First-principles data

Tl3Ge2F11 [I4/mmm, #139], element: F, temperature: 600, vacancies: 2 by PET-MAD, by classical dynamics (remark: an upper limit) → base-10 logarithm of the fluorine tracer diffusivity D* (or its upper bound) at 600 K and 2% vacancies on the F sublattice, by MD using a universal MLIP -7.08 cm²/s